First-principles data

Task: estimate the r2SCAN+rVV10 result for the reaction O-Si(NMe2)3* + NH3 → O-Si(NH2)(NMe2)2* + HNMe2 (co-reactant's ligand exchange; following O-H* + Si(NMe2)4 → O-Si(NMe2)3* + HNMe2; the grafted Si is bonded to one O of the surface) on α-cristobalite SiO2(101) with 4.9 single silanols per nm² (1.63 nm² cell) (remark: not checked against measurements).
Answer: pre-reaction adsorption energy (negative = energetically favorable) -0.69 eV, reaction energy after byproduct desorption, relative to the separated reactants -0.04 eV, reaction energy from separated reactants to separated products at the most favorable site found -0.15 eV, reaction energy ΔE_r before product desorption, referenced to the separated reactants -0.61 eV and energy of desorption of the volatile reaction product 0.57 eV

Q: What does RPBE//r2SCAN+rVV10 give for the reaction Si2Cl6(g) → SiCl3* + SiCl3* (dissociative adsorption) at two bonded surface atoms (bare Ge and bare Ge) on otherwise H-saturated Ge(110) (surface supercell of 1.36 nm²) (remark: not checked against measurements)?
A: The ΔE_ads before reaction (negative if bound) is 0.34 eV and the energy of the product relative to the separated reactants is 0.42 eV.